Computed values

gas-phase dissociative electron attachment e⁻ + IrMeCl → IrMe⁻ + Cl | PBE0-D3(BJ)//ωB97X-D3(BJ) (remark: not checked against measurements; a ground state's spin is unsure) | reaction threshold energy from thermochemistry at 0 K 2.33 eV